When Zr2Pd2Ag [P4/mbm] is calculated with r²SCAN, the Zr 4d projected DOS at the Fermi level (states/eV per Zr atom) is 1.34, the Pd 4d projected DOS at the Fermi level (states/eV per Pd atom) is 0.16 and the Ag 4d projected DOS at the Fermi level (states/eV per Ag atom) is 0.10.

We ran r²SCAN+U on FeNbO3F [P2_1/m] and found that its density of states effective mass for electrons is 6.6 m0, its N_c at room temperature is 4.2e+20 cm^-3, its CB1–CB2 separation within the CBM spin channel is 0.12 eV, its effective mass (holes) is 43 m0, its density-of-states mass m_d* for holes is 24 m0 and its effective density of states in the valence band at room temperature is 3e+21 cm^-3.